monoclinic Ba2SO5 (space group C2, monoclinic)
functional: HSE06 hybrid DFT
mass density: 4.378 g/cm³
mean nearest-neighbour distance: 1.811 Å
lattice parameter a: 6.673 Å
lattice constant b: 6.810 Å
c lattice constant: 6.457 Å
conventional-cell β: 91.25 °

monoclinic Sr2Ag2In (space group C2/c, monoclinic), (010)-oriented surface, film 12.2 angstroms in thickness
functional: HSE12s
work function φ: 2.93 eV

rhombohedral ScCd3InO6 (space group R3m, rhombohedral), point defect Pb_In, 1 out of 4
functional: WC
remark: doubtful: it includes the strain energy of another functional's geometry
ΔE_sub: 1.54 eV

UGe3 (space group Pm-3m)
functional: HSE06 hybrid DFT
calculated band gap: 0.00 eV
experimental value: band gap 0 eV (a metal, no gap)

SiAsS, neutral Si vacancy in a sheet, 36-atom cell, from the pure elements
functional: r2SCAN meta-GGA
defect formation enthalpy ΔHf: 3.69 eV

trigonal ordered In0.5Ga0.5Se (space group P3m1, trigonal), point defect V_Ga^0 (site 2 of 2), 32-atom cell, μi = μi(pure element)
functional: rev-vdW-DF2
defect formation enthalpy ΔHf: 2.22 eV

trigonal MnPbTeO6 (space group P312, trigonal), point defect F_O, x_F = 5.56%
functional: PBEsol+DMFT
remark: not the ground state
long-time d-shell moment in the paramagnet (maximum over sites): 3.911 Bohr magnetons
max. instantaneous d moment: 3.998 Bohr magnetons

In4AlP4Sb (space group Imm2), neutral Sb-on-P antisite (site 4 of 4), 30-atom cell
functional: HISS
calculated largest eigenvalue gap in the neighborhood of the Fermi level: 1.319 eV
calculated gap between the highest occupied and lowest unoccupied levels: 1.319 eV

orthorhombic ordered In0.5Ga0.5P (space group Cmmm, orthorhombic)
functional: GFN1-xTB (tight binding)
mean atomic volume: 25.4 Å^3/atom

fcc Fe
functional: WC
DOS within ~0.4 eV of EF: 1.383 states/eV per atom
spin polarisation near the Fermi level: -40.31 %
largest atomic spin magnetic moment: 2.612 Bohr magnetons
experimental value: ordered moment 0.7 μB (fcc, for Fe, metastable fcc phase)

trigonal Nb2Se3 (space group P3m1, trigonal), sheet, 3L
functional: HISS
remark: doubtful
work function φ: 5.45 eV

orthorhombic FeCoNi (space group Pnma, orthorhombic), (001)-oriented surface, film 3.7 angstroms in thickness
functional: MEAM (force field)
surface energy γ: 2.23 J/m^2

trigonal Zr6MnSi2 (space group P31m, trigonal)
functional: r2SCAN meta-GGA
DOS within ~0.4 eV of EF: 1.017 states/eV per atom

MgNb2S4 (space group Pnnm)
functional: r2SCAN meta-GGA
hole effective mass (harmonic mean over directions): 0.527 m_0

orthorhombic NbW2MoS8 (space group Imm2, orthorhombic), point defect Bi_W, 1 out of 4
functional: vdW-DF3-opt1
remark: doubtful: it includes the strain energy of another functional's geometry
ΔE_sub: 5.61 eV

orthorhombic ordered Ga0.2Al0.8N (space group Immm, orthorhombic), (001)-oriented surface, film 21.7 angstroms in thickness
functional: LAK
ionization potential: 4.75 eV

tetragonal Ta2Nb5Rh (space group I4/mmm, tetragonal), point defect Rh_Nb^0 (next to 2 Nb, 2 Rh and 4 Ta), 32-atom cell, μi = μi(pure element)
functional: r2SCAN meta-GGA
defect formation enthalpy ΔHf: -0.52 eV

tetragonal Pt4Ni3Ga (space group I4/mmm, tetragonal), (100)-oriented surface, film 9.6 angstroms in thickness
functional: PET-OMat-S (machine-learned potential)
surface energy γ: 1.89 J/m^2

Ca6SnSiO2 (space group Pmma)
functional: GAM
remark: doubtful: it includes the strain energy of another functional's geometry
ΔEf: -1.12 eV/atom

Y4Ni3Ga (space group Pmm2)
functional: HSE06 hybrid DFT
DOS within ~0.4 eV of EF: 0.597 states/eV per atom

cubic NbCr4Ga (space group F-43m, cubic), point defect Cr_Ga^0, 24-atom supercell
functional: AM05
DOS within ~0.4 eV of EF: 0.784 states/eV per atom
spin polarisation near the Fermi level: 7.11 %
total spin magnetic moment of the cell: 1.163 Bohr magnetons
largest atomic spin magnetic moment: 1.222 Bohr magnetons

Al2PSb (space group R3m), (11-20) surface, 6.2 Å film
functional: DFT-LDA
remark: doubtful: the gap is so narrow that the bands may be crossed or inverted
calculated band gap: 0.10 eV

triclinic CaCu4Al7Pb (space group P1, triclinic), middle pair
functional: HSE06 hybrid DFT
DOS within ~0.4 eV of EF: 0.228 states/eV per atom

trigonal In3PSb2 (space group P-3m1, trigonal), (11-20)-oriented surface, film 6.0 angstroms in thickness
functional: PET-MAD-S 1.6 (machine-learned potential)
surface energy γ: 0.55 J/m^2